Computed values

HSE06 ΔSCF on r2SCAN geometries predicts that an In atom (neighbours O at 2.10, 2.10, 2.12, 2.21, 2.29 and 2.40 Å; nearest metal Ga at 2.90 Å) in amorphous InGaZnO4 (defect-free, quenched sample 5) (remark: not checked against measurements; a learned potential made the glass) has a ΔEB(In 3d) with respect to the pristine-film In average of 0.00 eV.

HSE06 ΔSCF on r2SCAN geometries predicts that an In atom (with a share of the trapped electrons; neighbours O at 2.15, 2.22, 2.23 and 2.36 Å; nearest metal Zn at 2.52 Å; 2.73 Å from the defect) at an O vacancy holding one H (charge -1; as H on metal; the missing O was bonded to 1 In, 1 Ga and 2 Zn; nearest metals Ga at 1.5 Å, Zn at 1.9 Å, Zn at 2.6 Å, In at 2.7 Å and Ga at 3.6 Å) in amorphous In-Ga-Zn-O (In:Ga:Zn = 1:3:2) (remark: not checked against measurements; a learned potential made the glass; it may ionize in a larger cell; metals trap two of the electrons, and in HSE06 such forms are almost never as stable as charge +1; without the cell's charged background, about 0.2 eV higher per unit of positive charge) has a ΔEB(In 3d) with respect to the pristine-film In average of -0.90 eV.

LAK ΔSCF on r2SCAN geometries predicts that a metal with a share of the trapped electrons at an O vacancy holding one H (charge -1; with two electrons trapped on metals) in amorphous In-Ga oxide (In:Ga = 1:2) (remark: not checked against measurements; a learned potential made the glass; without the cell's charged background, about 0.2 eV higher per unit of positive charge; some sites may ionize in a larger cell; most sites are probably less stable than at charge +1) has a mean In 3d core-level binding-energy shift over 8 In sites (relative to the In mean in the defect-free film) of -0.49 eV, a min. ΔBE(In 3d) (8 In sites, vs. mean In BE of the defect-free film) of -1.05 eV and an In 3d core-level shift (CLS) from the mean In 3d BE of the defect-free film, maximum across the 8 sites that are In of 0.08 eV.

LAK ΔSCF on r2SCAN geometries predicts that an In atom (neighbours O at 2.05, 2.08, 2.15, 2.17 and 2.25 Å; nearest metal Ga at 3.01 Å; 2.56 Å from the defect) at interstitial H (charge +1; as a hydroxyl; nearest metals In at 2.5 Å, In at 2.6 Å, Ga at 2.6 Å, In at 2.6 Å and In at 2.7 Å) in indium gallium oxide (amorphous, 2 In per 1 Ga) (remark: not checked against measurements; a learned potential made the glass; without the cell's charged background, about 0.2 eV higher per unit of positive charge) has a ΔEB(In 3d) with respect to the pristine-film In average of 0.34 eV.